Calculated properties

PBE gives the ordered Sc<sub>0.8</sub>Al<sub>0.2</sub>N (100) surface (space group C2/m, no. 12) (film thickness 18.2 Å) a workfunction of 3.21 eV. PBE predicts that the CoCu<sub>2</sub> (111) surface (space group Fm-3m, no. 225) (film thickness 6.4 Å) (remark: doubtful: the cells may differ in a second way, such as a distortion that only some of them made, so their differences needn't come from the stated change) has a workfunction of 4.32 eV.